DFT results

Crystal, Symmetry, Functional, Static relative permittivity
hexagonal Ba3Sr3B2P2O6, P-6m2, r²SCAN, 13.5
Ba3B2Sn3O12, P-62m, r²SCAN, 13.1